DFT results

Ru(0001), with a quarter layer of O in hcp hollows (2×2), surface Ru atom (bonded to O and 9 Ru, and to 2 C of the adsorbate; 0.9 Å below the adsorbate-free surface's top heavy atom; one of 3 alike) beside intact adsorbed benzene, coverage 0.99 per nm² by r²SCAN+rVV10 → Ru-O bond distance 2.07 Å, shortest Ru–Ru bond length 2.72 Å, d_max(Ru–Ru) 2.81 Å, surface–adsorbate Ru–C bond length 2.21 Å